Computed values

compound & space group & functional & average distance from the Ir site to its 10 nearest neighbors [angstrom] \\
\hline
PtIrGeSi & Pm & r2SCAN & 2.672 \\